According to r²SCAN, the yttrium scandium oxide YSc3O6 (P2_1/m) has a density of 4.61 g/cm³, an energy above competing phases of 42 meV/atom and a cohesive energy of 7.15 eV/atom.

According to r2SCAN+rVV10, orthorhombic Sm(CO3)(OH) (P2_12_12_1) has a density of 5.24 g/cm³ and an energy above competing phases of -33 meV/atom.

At the r²SCAN level, Sc2TeO6 (P4_2/mnm) shows a density of 4.90 g/cm³, an energy above competing phases of 11 meV/atom and a cohesive energy of 5.73 eV/atom.

At the r²SCAN level, HgAs2O6 (P-31m) shows a density of 7.16 g/cm³, an energy above competing phases of -55 meV/atom and a cohesive energy of 3.72 eV/atom.

At the r2SCAN+rVV10 level, Sc2OI3 (C2/m) shows a density of 4.66 g/cm³, an energy above competing phases of 7 meV/atom and a cohesive energy of 4.67 eV/atom.

At the r2SCAN+U level, the lithium cobalt oxide Li8CoO6 (P6_3cm) shows a density of 2.51 g/cm³ and an energy above competing phases of 26 meV/atom.

According to r²SCAN, the calcium beryllium nitride CaBe2N2 (I4/mcm) has a density of 2.73 g/cm³, an energy above competing phases of -92 meV/atom and a cohesive energy of 5.13 eV/atom.

According to r²SCAN, the strontium chromium sulfide Sr3CrS5 (P6_3/mcm) has a density of 3.97 g/cm³, an energy above competing phases of 110 meV/atom, a cohesive energy of 4.44 eV/atom and a states at Fermi level of 0.07 per eV per atom.

According to r²SCAN, c-BN has a density of 3.50 g/cm³, an energy above competing phases of 59 meV/atom and a cohesive energy of 6.81 eV/atom. When it is measured, the density is 3.49 g/cm³ (cubic, polycrystal, compact pressed at 2440 C, no residual graphitic BN, water immersion) and the cohesive energy is 309 kcal/mol (cubic, four-coordinate structure).

According to r²SCAN, the manganese tin oxide MnSnO4 (I4_1md) has a density of 6.17 g/cm³, an energy above competing phases of 69 meV/atom and a cohesive energy of 4.85 eV/atom.

At the r²SCAN level, brannerite-type ZnV2O6 shows a density of 4.36 g/cm³, an energy above competing phases of 4 meV/atom and a cohesive energy of 5.43 eV/atom. As measured, ZnV2O6 (C2) has a density of 4350 kg/m³.

At the r2SCAN+rVV10 level, the Pt-Ag compound Pt3Ag2 (R-3m) shows a density of 17.00 g/cm³, an energy above competing phases of 22 meV/atom, a cohesive energy of 4.98 eV/atom and a states at Fermi level of 0.75 per eV per atom.